r²SCAN gives Ba2AuO2Br in R-3m a lattice constant a of 4.339 Å, a lattice constant c of 29.91 Å, a density of 5.963 g/cm³ and a mean distance to the nearest neighbour of 2.438 Å.
r²SCAN gives Sn4GeTe5 in I4 ((001) biaxial strain, ε = +3%) a lattice constant a of 10.26 Å, a lattice constant c of 6.373 Å, a density of 5.869 g/cm³, a mean distance to the nearest neighbour of 2.946 Å, a shortest distance from Te to its first shell of neighbours of 2.756 Å and a longest distance from Te to its first shell of neighbours of 3.617 Å.
r²SCAN gives SrCd5Bi4 in P-3m1 (-0.5% strain applied along the [11-20] axis) a lattice constant a of 4.763 Å, a lattice constant c of 15.85 Å, a density of 7.953 g/cm³, a mean distance to the nearest neighbour of 3.052 Å, a shortest distance from Cd to its first shell of neighbours of 2.977 Å and a longest distance from Cd to its first shell of neighbours of 3.322 Å.
r²SCAN gives In2TeSe in Fmmm (-0.75% biaxial strain in the (010) plane) a lattice constant a of 6.996 Å, a lattice constant b of 11.79 Å, a lattice constant c of 11.96 Å, a density of 5.877 g/cm³, a mean distance to the nearest neighbour of 2.892 Å and a shortest distance from Se to its first shell of neighbours of 2.626 Å.